- TaN in P-6m2, no. 187, iron substituting for tantalum (Fe_Ta): RPBE on r2SCAN geometries (remark: not checked against measurements) solution energy (against bulk Fe and bulk Ta) 2.48 eV
- TaB2 in P6/mmm, no. 191, cadmium substituting for tantalum (Cd_Ta): optB86b-vdW on r2SCAN geometries (remark: not checked against measurements) solution energy (against bulk Cd and bulk Ta) 4.40 eV
- NiSi in Pnma, no. 62, cadmium substituting for silicon (Cd_Si), rich limits from the elemental reference phases or the onset of spontaneous vacancy formation, neglecting secondary compound phases: PBEsol on r2SCAN geometries (remark: not checked against measurements) solution energy (Ni-rich, Cd from bulk Cd) 0.57 eV, solution energy (Si-rich, Cd from bulk Cd) 1.75 eV
- an extra Ti atom in amorphous AlN, charge 0, mean over cells' lowest sites: r2SCAN (remark: not checked against measurements; a learned potential made the glass) solution energy (against bulk Ti) 0.93 eV, solution energy (against a free Ti atom) -3.72 eV